Computed values

D022 tantalum trialuminide (I4/mmm, #139), Ag-on-Al substitution (Ag_Al) (site 1 of 2), sublattice concentration 1/27; r2SCAN meta-GGA; a-axis length: 3.846 Å; lattice parameter c: 8.526 Å; doped-site bond distance d_avg, averaged over the 12 nearest neighbours: 2.833 Å; relative change in mean atomic volume: 0.788 %